Formula  Symmetry  System  Theory  Remark  Result
gallium arsenide  F-43m  under a constant hydrostatic pressure of 4 GPa, in tension along [100], other stresses relaxed, stress and strain counted from the hydrostatic state  DFT-PBEsol  -  tensile Cauchy stress σ at a strain of 28.7% 20.0 GPa; tensile Cauchy stress σ at a strain of 30% 19.3 GPa
polar Pca2₁ phase of ZrO2 with 18.8 cat.% Ce  -  stress-free, one quasi-random Zr26Ce6O64 cell, single domain, axis 1 the long one and 3 along the polarization as counted from fluorite  r²SCAN+rVV10  not checked against measurements  elastic modulus C11 335 GPa; elastic modulus C22 383 GPa; elastic modulus C33 376 GPa; elastic modulus C23 139 GPa; elastic modulus C13 118 GPa; elastic modulus C12 143 GPa
gaseous FeF2(CO)3⁻  -  doublet, anion of: tricarbonyldifluoroiron  PBE0-D3(BJ)//ωB97X-D3(BJ)  the quartet is spin-contaminated, so the true gap may differ much; a ground state's spin is unsure  electronic energy of the quartet relative to the doublet 0.26 eV
NbAl3  I4/mmm  H trapped at a vacancy of Al, the lowest of the inequivalent Al sites, H next to 2 Nb and 2 Al, including the vacancy's formation, H taken from H2 gas, removed Al referred to the pure element  DFT (r2SCAN)  not checked against measurements; it has a very soft mode at the vacancy, so its vibrations are rough  solution energy E_sol including zero-point energy 2.07 eV